We ran PBEsol on LaRh₂O₆ (lanthanum rhodium oxide) (P3̄1m, #162) and found that its net magnetization is 0.29 Bohr magnetons per atom.